Simulation summary

Formula; System; Functional; Remark; ΔE_rxn per atom removed (overall reaction) [eV]
chlorinated monoclinic HfO2(-111), with 9.2 Cl per nm²; reaction Hf* + 4 Cl* + H2(g) → Hf vacancy + HfHCl3(g) + HCl(g) at a top Hf atom (originally bonded to 4 O and 3 Cl), 1.31 nm² cell; ωB97M-V//r2SCAN+rVV10; "r2SCAN+rVV10 missed its lab check on which materials etch; includes the strain of a crowded layer; may include a rearrangement of the surface"; 3.66